DFT results

crystal & symmetry & system & theory & result & lab value \\
\hline
BaZnO$_2$ & P3$_1$21, trigonal & - & B3LYP & static dielectric constant 14.4 & - \\
full-Heusler Fe$_2$TiSi & - & - & DD-r²SCANH & excess of the least direct gap over the band gap by DD-r2SCANH 0.04 eV & - \\
Gd$_3$WO$_6$(BO$_3$) & P6$_3$, hexagonal & (11$\bar{2}$0)-oriented surface & DFT-r2SCAN & surface energy 1.08 J/m² & - \\
Li$_4$Ba$_3$Bi$_4$ & Immm, orthorhombic & (001)-oriented surface & r²SCAN+rVV10 & surface energy 0.65 J/m² & - \\
BaIn2Sb4 & Pmn21 & - & DFT-r2SCAN & formation energy -0.30 eV per atom & - \\
Ti$_2$GaN & P6$_3$/mmc, hexagonal & gap: HSE06 & r²SCAN, with independent particles & thickness for an optical density of 3 at 193 nm 42 nm; film's refractive index n at 193 nm 1.49; film's extinction coefficient k at 193 nm 2.56 & - \\
Cd$_3$In$_2$S$_6$ & Cm, monoclinic & (33$\bar{1}$)-oriented surface & r²SCAN+rVV10 & surface energy 0.69 J/m² & - \\
Fe$_6$Ga$_2$Al & P$\bar{3}$m1, trigonal & - & DFT-r2SCAN & volume 12.4 Å³ per atom & - \\
AlGe2As & I-42d & - & r²SCAN+rVV10 & least Grüneisen parameter of a zone-centre line above 50 cm⁻¹ -1.83; highest zone-centre line's Grüneisen parameter 1.07; highest Raman-active line's slope with pressure 5.93 cm⁻¹ per GPa; highest zone-centre line's slope with pressure 5.93 cm⁻¹ per GPa; highest vibration at Γ, without the longitudinal shift 373 cm⁻¹; bulk modulus under hydrostatic pressure 68 GPa & - \\
HgZn$_3$S$_4$ & Pmn2$_1$, orthorhombic & - & r²SCANh & volume 21.0 Å³ per atom & - \\
SrZnB$_2$O$_5$ & C2, monoclinic & - & r²SCANh & electronic permittivity 2.79; lowest optical vibration at Γ 107 cm⁻¹; highest vibration at Γ, with the longitudinal shift 1515 cm⁻¹ & - \\
AlB & R$\bar{3}$m, rhombohedral & - & DFT-r2SCAN & phonon-limited resistivity at 300 K along the best direction in r2SCAN 3.68 μΩ cm; ratio of the highest to the lowest resistivity by direction in r2SCAN 1.59; phonon-limited resistivity at 77 K by Ziman's formula in r2SCAN 0.27 μΩ cm; rise of the phonon-limited resistivity with temperature at 300 K in r2SCAN 0.458 % per K; Drude lifetime of the electrons at 300 K in r2SCAN 12.0 fs; plasma energy in r2SCAN 9.86 eV & - \\
Tl2Ir2O7 & Fd-3m & - & DFT-r2SCAN & density 11.24 g/cm³; energy above competing phases -52 meV/atom; cohesive energy 4.38 eV/atom; states at Fermi level 0.28 per eV per atom & - \\
CaAg$_2$Ge$_2$ & I4/mmm, tetragonal & - & DFT-r2SCAN & resistivity at 300 K of a square wire 8 nm wide in r2SCAN, with any correction for spin-orbit coupling 21.7 μΩ cm; Drude lifetime of the electrons at 300 K in r2SCAN, with any correction for spin-orbit coupling 14.4 fs; phonon-limited resistivity at 77 K by Ziman's formula in r2SCAN, with any correction for spin-orbit coupling 2.08 μΩ cm; plasma energy in r2SCAN, with any correction for spin-orbit coupling 5.40 eV; rise of the phonon-limited resistivity with temperature at 300 K in r2SCAN, with any correction for spin-orbit coupling 0.354 % per K; ratio of the highest to the lowest resistivity by direction in r2SCAN, with any correction for spin-orbit coupling 1.70 & - \\
orthorhombic ZnSiN$_2$ & - & - & DFT-HSE06 & least vertical distance from the electrons' band to the next, near its edge, in HSE06, up to 5 eV 1.86 eV & - \\
GaVO$_3$ & P6$_3$/mmc, hexagonal & - & r²SCAN+DMFT at 600 K with no U on the anions & photon energy at which an insulator's absorption reaches 5 per μm by DMFT 3.7 eV; solar absorptance of a 200 nm film by DMFT 13.7 %; absorption coefficient at 633 nm by DMFT 0.8 per μm; reflectance at 633 nm by DMFT 14 % & - \\
Li$_3$Cu$_2$Al$_4$ & P$\bar{3}$m1, trigonal & - & DFT-r2SCAN & shear modulus 65 GPa; Young's modulus 154 GPa & - \\
Zr$_4$Zn$_2$O & C2/m, monoclinic & - & DFT-r2SCAN & density 6.92 g/cm³; energy above competing phases 26 meV/atom; cohesive energy 5.09 eV/atom; states at Fermi level 0.87 per eV per atom & - \\
Be$_4$Te$_3$Se & I$\bar{4}$2m, tetragonal & - & DFT-HSE06 & calculated band gap 2.73 eV & - \\
MnSnF$_6$ & R$\bar{3}$, rhombohedral & - & r²SCAN+rVV10 & calculated band gap 2.11 eV & - \\
HfNb2O7 & Pa-3 & - & DFT-HSE06 & volume 19.5 Å³ per atom & - \\
Y$_5$Zr$_3$N$_8$ & R$\bar{3}$m, rhombohedral & - & DFT-r2SCAN & resistivity at 300 K of a square wire 8 nm wide in r2SCAN, with any correction for spin-orbit coupling 34.0 μΩ cm; Drude lifetime of the electrons at 300 K in r2SCAN, with any correction for spin-orbit coupling 10.5 fs; phonon-limited resistivity at 77 K by Ziman's formula 0.88 μΩ cm; plasma energy in r2SCAN, with any correction for spin-orbit coupling 5.56 eV; rise of the phonon-limited resistivity with temperature at 300 K in r2SCAN, with any correction for spin-orbit coupling 0.469 % per K; ratio of the highest to the lowest resistivity by direction in r2SCAN, with any correction for spin-orbit coupling 1.02 & - \\
3C-SiC & F-43m & - & DFT-HSE06 & formation energy -0.28 eV per atom & formation enthalpy -62.7 kJ/mol, or -0.325 eV/atom (3C, 298 K) \\
4H-SnS$_2$ & - & - & an optimally tuned hybrid (PBE-based, with a spin-orbit correction) & calculated excess of the least direct gap over the band gap, by the optimally tuned hybrid 0.29 eV & - \\